{"formula": "bare Cu(111) versus α-cristobalite SiO2(101) with 4.9 Si-H per nm²", "case": "initial uptake of tetrakis(ethylmethylamido)hafnium with no inhibitor, precursor at 10 Pa", "xc": "transition-state theory on r2SCAN+rVV10 (no better than guessing on published processes)", "remark": "this method missed its lab check on sticking probabilities; first steps on ideal surfaces, not a film's selectivity; the limits are for a further step that takes 1 s or no time; this approach missed its lab check on selectivity; uptake on Cu(111) may be too high", "lower limit of log10 of the uptake rate on Cu(111) over that on H-terminated cristobalite (150 °C)": 8.9, "lower limit of log10 of the uptake rate on Cu(111) over that on H-terminated cristobalite (250 °C)": 9.2, "lower limit of log10 of the uptake rate on Cu(111) over that on H-terminated cristobalite (350 °C)": 9.3, "upper limit of log10 of the uptake rate on Cu(111) over that on H-terminated cristobalite (150 °C)": 18.7, "upper limit of log10 of the uptake rate on Cu(111) over that on H-terminated cristobalite (250 °C)": 17.1, "upper limit of log10 of the uptake rate on Cu(111) over that on H-terminated cristobalite (350 °C)": 15.9}